DFT results

pair of neutral O and Te atoms in vacuum, lowest-lying state found, central collision (b = 0), energy in the centre-of-mass frame | scalar-relativistic CCSD(T) (remark: not checked against measurements) | r_min(E = 1000 eV): 0.473 angstrom | r_min(E = 3000 eV): 0.3054 angstrom
an isolated pair of neutral Ta and Bi atoms, lowest electronic state found, head-on collision, by centre-of-mass energy | scalar-relativistic r²SCAN (remark: not checked against measurements) | r_min(E = 300 eV): 1.037 angstrom | r_min(E = 1000 eV): 0.786 angstrom | r_min(E = 3000 eV): 0.592 angstrom
an isolated pair of neutral In and Os atoms, lowest electronic state found, head-on collision, by centre-of-mass energy | scalar-relativistic LDA (remark: not checked against measurements; lacks spin-orbit coupling, which matters here) | r_min(E = 1 eV): 1.947 angstrom | r_min(E = 3 eV): 1.877 angstrom | r_min(E = 10 eV): 1.718 angstrom | r_min(E = 30 eV): 1.501 angstrom | r_min(E = 100 eV): 1.231 angstrom
an isolated pair of neutral Rb and Os atoms, lowest electronic state found, head-on collision, by centre-of-mass energy | scalar-relativistic r²SCAN (remark: not checked against measurements) | r_min(E = 300 eV): 0.942 angstrom | r_min(E = 1000 eV): 0.698 angstrom | r_min(E = 3000 eV): 0.514 angstrom
an isolated pair of neutral Ga and Re atoms, lowest electronic state found, head-on collision, by centre-of-mass energy | scalar-relativistic PBE0 (remark: not checked against measurements) | r_min(E = 300 eV): 0.883 angstrom | r_min(E = 1000 eV): 0.661 angstrom | r_min(E = 3000 eV): 0.4871 angstrom
pair of neutral Co and Br atoms in vacuum, lowest-lying state found, central collision (b = 0), energy in the centre-of-mass frame | scalar-relativistic MP2 (remark: not checked against measurements) | r_min(E = 1000 eV): 0.570 angstrom
pair of neutral Ar and Re atoms in vacuum, lowest-lying state found, central collision (b = 0), energy in the centre-of-mass frame | scalar-relativistic ωB97M-V (remark: not checked against measurements; lacks spin-orbit coupling, which matters here) | r_min(E = 1 eV): 2.457 angstrom | r_min(E = 3 eV): 2.052 angstrom | r_min(E = 10 eV): 1.681 angstrom | r_min(E = 30 eV): 1.383 angstrom | r_min(E = 100 eV): 1.083 angstrom
pair of neutral Co and Y atoms in vacuum, lowest-lying state found, central collision (b = 0), energy in the centre-of-mass frame | scalar-relativistic ωB97M-V (remark: not checked against measurements) | r_min(E = 1000 eV): 0.591 angstrom | r_min(E = 3000 eV): 0.4111 angstrom
pair of neutral Sr and Ir atoms in vacuum, lowest-lying state found, central collision (b = 0), energy in the centre-of-mass frame | scalar-relativistic ωB97M-V (remark: not checked against measurements; lacks spin-orbit coupling, which matters here) | r_min(E = 1 eV): 1.874 angstrom | r_min(E = 3 eV): 1.771 angstrom | r_min(E = 10 eV): 1.610 angstrom | r_min(E = 30 eV): 1.417 angstrom | r_min(E = 100 eV): 1.174 angstrom
an isolated pair of neutral B and I atoms, lowest electronic state found, head-on collision, by centre-of-mass energy | scalar-relativistic MP2 (remark: not checked against measurements) | r_min(E = 1 eV): 1.560 angstrom | r_min(E = 3 eV): 1.496 angstrom | r_min(E = 10 eV): 1.354 angstrom | r_min(E = 30 eV): 1.152 angstrom | r_min(E = 100 eV): 0.872 angstrom | r_min(E = 300 eV): 0.630 angstrom
pair of neutral Ar and Pd atoms in vacuum, lowest-lying state found, central collision (b = 0), energy in the centre-of-mass frame | scalar-relativistic CCSD(T) (remark: not checked against measurements) | r_min(E = 1000 eV): 0.572 angstrom | r_min(E = 3000 eV): 0.390 angstrom
pair of neutral Cd and Xe atoms in vacuum, lowest-lying state found, central collision (b = 0), energy in the centre-of-mass frame | scalar-relativistic ωB97M-V (remark: not checked against measurements) | r_min(E = 1000 eV): 0.734 angstrom | r_min(E = 3000 eV): 0.529 angstrom
pair of neutral Mg and Sb atoms in vacuum, lowest-lying state found, central collision (b = 0), energy in the centre-of-mass frame | scalar-relativistic r²SCAN (remark: not checked against measurements) | r_min(E = 1000 eV): 0.527 angstrom
pair of neutral Rh and Xe atoms in vacuum, lowest-lying state found, central collision (b = 0), energy in the centre-of-mass frame | scalar-relativistic LDA (remark: not checked against measurements) | r_min(E = 1 eV): 2.017 angstrom | r_min(E = 3 eV): 1.906 angstrom | r_min(E = 10 eV): 1.713 angstrom | r_min(E = 30 eV): 1.488 angstrom | r_min(E = 100 eV): 1.222 angstrom | r_min(E = 300 eV): 0.977 angstrom
an isolated pair of neutral Mo and Rh atoms, lowest electronic state found, head-on collision, by centre-of-mass energy | scalar-relativistic CCSD(T) (remark: not checked against measurements) | r_min(E = 10 eV): 1.509 angstrom | r_min(E = 30 eV): 1.342 angstrom | r_min(E = 100 eV): 1.120 angstrom | r_min(E = 1000 eV): 0.684 angstrom | r_min(E = 3000 eV): 0.4845 angstrom
an isolated pair of neutral B and F atoms, lowest electronic state found, head-on collision, by centre-of-mass energy | scalar-relativistic MP2 (remark: not checked against measurements) | r_min(E = 1 eV): 0.893 angstrom | r_min(E = 3 eV): 0.869 angstrom | r_min(E = 10 eV): 0.807 angstrom | r_min(E = 30 eV): 0.704 angstrom | r_min(E = 100 eV): 0.548 angstrom | r_min(E = 300 eV): 0.3758 angstrom